HSE06 on r²SCAN geometries run on amorphous InGaZnO_x (In/Ga/Zn molar ratio 2/1/1), O atom (bonded to 2 In and 2 Zn at 1.95 to 2.17 Å), pristine structure from quench run 6 (remark: such values missed their lab check; a learned potential made the glass) finished: quadrupole coupling C_Q of ¹⁷O = -2.37 MHz
r²SCAN+rVV10//rev-vdW-DF2 run on C–C bond cleavage in star-shaped C4* to give CCC* + C* on the Ru(10-15) surface, star-C4: three bare carbon atoms around a fourth (remark: the same calculation in rev-vdW-DF2 missed its lab check) finished: activation barrier from the adsorbed reactant = 0.39 eV
harmonic transition-state theory on RPBE//rev-vdW-DF2 run on the reaction Ti(CH3)Cl* → Ti(CH3)* + Cl* on Si-terminated C54-TiSi2(111) finished: log10 of the forward rate constant in s⁻¹ (200 °C) = 5.6, log10 of the forward rate constant in s⁻¹ (300 °C) = 7.0, log10 of the forward rate constant in s⁻¹ (400 °C) = 8.0, log10 of the backward rate constant in s⁻¹ (300 °C, per site at unit coverages) = 10.2
r²SCAN run on amorphous InGaZnO4, Zn atom (bonded to 4 O; 3.67 Å from the defect) at an O vacancy (charge +2; the missing O was bonded to 1 Ga and 2 Zn; nearest metals Zn at 2.3 Å, Zn at 3.0 Å, Ga at 3.4 Å, Zn at 3.5 Å and Ga at 3.6 Å) (remark: not checked against measurements; a learned potential made the glass; includes a lasting rearrangement of the glass; without the cell's charged background, about 0.2 eV higher per unit of positive charge; with the core hole its sign may differ) finished: initial-state Zn 1s binding-energy shift (relative to its element's mean in the defect-free film) = 0.42 eV, initial-state Zn 1s binding-energy shift (relative to the same atom without the defect) = -0.03 eV
r²SCAN with HSE06 band edges run on polar orthorhombic hafnium dioxide (space group Pca21), Pd interstitial defect (Pd_i), growth conditions chosen to minimise the dopant's formation energy, Pd chemical potential 0 eV referenced to the element (remark: a lower state may be missing; not checked against measurements) finished: formation energy with Fermi level at valence band top (charge +3) = -0.82 eV, formation energy with Fermi level at valence band top (charge +2) = 0.30 eV, formation energy with Fermi level at valence band top (charge +1) = 2.77 eV, formation energy with Fermi level at valence band top (charge 0) = 5.56 eV, formation energy with Fermi level at valence band top (charge -1) = 10.42 eV, formation energy with Fermi level at valence band top (charge -2) = 14.87 eV
transition-state theory on ωB97M-V//r²SCAN+rVV10 run on α-cristobalite SiO2(101) with 4.9 single silanols per nm², reaction O-WF5* + H2O → O-WF4(OH)* + HF (co-reactant's ligand exchange; following O-H* + WF6 → O-WF5* + HF; the grafted W is bonded to one O of the surface), 1.63 nm² cell (remark: r2SCAN+rVV10 missed its lab check on barriers) finished: log10 of the rate of crossing the barrier in s⁻¹ (from the gas at 1 Torr, per free site, 100 °C) = -2.3, log10 of the rate of crossing the barrier in s⁻¹ (from the gas at 1 Torr, per free site, 200 °C) = -1.8, log10 of the rate of crossing the barrier in s⁻¹ (from the gas at 1 Torr, per free site, 300 °C) = -1.5, log10 of the rate of crossing the barrier in s⁻¹ (from the gas at 1 Torr, per free site, 400 °C) = -1.3, log10 of the rate constant of crossing the barrier in s⁻¹ (from the adsorbed state, 100 °C) = 0.4, log10 of the rate constant of crossing the barrier in s⁻¹ (from the adsorbed state, 200 °C) = 2.6
ωB97M-V//ωB97X-D3(BJ) run on gaseous MnCl(CO)2, name: dicarbonylchloromanganese (remark: a ground state's spin is unsure; spin-contaminated) finished: change in the anion's energy on relaxing from the neutral's geometry = -0.40 eV
r²SCAN-D4/SMD//B3LYP-D4 run on HF2⁻-mediated Ge–Sn bond scission in the GeSn model cluster GeF3-SnH3 in water, 1 M etchant, 3 more waters treated explicitly, associative channel (remark: this method missed its lab check; B3LYP-D4 and ωB97M-V disagree, so the saddle may be misplaced) finished: Gibbs energy barrier at 25 °C (largest rise from the reactants or any minimum reached first) = 92.7 kJ/mol, log10 of the Eyring rate per bond in s⁻¹ (25 °C, 1 mol/L of etchant) = -3.4
r²SCAN+rVV10 run on Te-substituted Pca2₁ ZrO2, 12.5% of cation sites, zero external stress, single Zr28Te4O64 SQS cell, concerted ferroelectric switching via tetragonal geometry (remark: this method missed its lab check; the tetragonal structure is distorted; real films switch at far lower fields) finished: intrinsic coercive field from the path's steepest slope (forward) = 34.0 MV/cm, intrinsic coercive field from the path's steepest slope (backward) = 25.9 MV/cm
HSE06 on r²SCAN+rVV10 geometries run on GaN, layered hexagonal, buckling suppressed by constraint, Dy dopant on 25% of cation sites, stress-free, Ga36Dy12N48 SQS supercell, one configuration (remark: not checked against measurements; 4f levels left out) finished: highest filled level relative to the wurtzite phase's (aligned at the anions) = 0.73 eV, lowest empty level relative to the wurtzite phase's (aligned at the anions) = -0.15 eV
r²SCAN run on AuGa2 (space group Fm-3m) (remark: not checked against measurements) finished: ballistic conductance per area (across the (001) plane) = 0.696 ×10¹⁵ S/m², ballistic conductance per area (across the (110) plane) = 0.707 ×10¹⁵ S/m², ballistic conductance per area (across the (111) plane) = 0.733 ×10¹⁵ S/m², ballistic conductance per area (mean over all planes) = 0.713 ×10¹⁵ S/m²
LAK with a full core hole on r²SCAN geometries run on amorphous InGaZnO_x (In/Ga/Zn molar ratio 1/2/1), O atom (neighbours Ga at 1.81 Å (which has 4 O), Ga at 1.92 Å (5 O), In at 2.19 Å (6 O); 1.67 Å from the defect) at an O vacancy (charge +2; the missing O was bonded to 3 Ga; nearest metals Ga at 2.0 Å, Ga at 2.1 Å, Ga at 2.2 Å, Zn at 2.7 Å and Zn at 3.1 Å), 1 eV smearing, energy calibration from the experimental ZnO peak position (remark: such values missed their lab check; a learned potential made the glass) finished: onset of the O K-edge absorption (where the cross-section reaches 0.25 Mb) = 532.32 eV, centroid of the O K-edge absorption (over 528 to 548 eV) = 538.55 eV, peak energy of the O K-edge absorption (1st of 3 peaks) = 534.0 eV, peak energy of the O K-edge absorption (2nd of 3 peaks) = 540.4 eV, peak energy of the O K-edge absorption (3rd of 3 peaks) = 542.9 eV
RPBE run on half-Heusler MgNiBi (space group F-43m) (remark: not checked against measurements) finished: Fermi surface area summed over both spins = 24.5 Å⁻², mean Fermi velocity = 6.86 ×10⁵ m/s, density of states at the Fermi level = 0.492 states/(eV atom)
PBE0-D3(BJ)//ωB97X-D3(BJ) run on gas-phase negative ion formation via e⁻ + TaHF → TaF + H⁻ (remark: not checked against measurements; a ground state's spin is unsure) finished: thermochemical threshold energy at 0 K = 2.33 eV
PBEsol on r²SCAN+rVV10 geometries run on 180° domain wall on the (010) plane of Pca2_1 Hf0.875Ce0.125O2, Pbca-type wall with reversal of the tetragonal pattern, polar layer facing polar layer, one random supercell of 168 sites (remark: not checked against measurements) finished: wall energy = -31 mJ/m², mean barrier for the wall to move one step, held flat (with oxygen crossing the cation plane) = 280 mJ/m²
r²SCAN+rVV10 run on bare Rh(111), reaction Ru(dmbd)(CO)3 → Ru(dmbd)(CO)2* + CO* (dissociative adsorption; dmbd = 2,3-dimethylbutadiene), 0.99 nm² cell (remark: r2SCAN+rVV10's magnetism here may be an artefact) finished: zero-point correction to the adsorption energy before reaction = -0.02 eV, zero-point correction to the reaction energy (from the separated reactants to the product) = -0.04 eV